r2SCAN predicts that PdGaSn (space group F-43m) has a V/N of 19.9 Å³ per atom.